r2SCAN predicts that hexagonal Ba2La3Sb3As in P63/mcm has a ΔEf of -1.39 eV/atom.